According to SevenNet-0 (machine-learned potential), Al1 Ga3 N3 P1 (space group #6) (uniaxial strain ∥ [100]: +1.6%) has an average volume per atom of 14 A^3/atom. At the DD-RSH-CAM level, ordered Lu₂Te₀.₅S₂.₅ (space group #6) shows a calculated band gap of 1.8 eV. According to DFT (PBEsol), silver tin selenide (Ag₂SnSe₃) (space group #44) has a softest optical mode frequency at q = 0 (negative if unstable) of 20.66 cm^-1. According to PBEsol+D3, Mg2STe (space group P3m1) has an average volume per atom of 27 A^3/atom.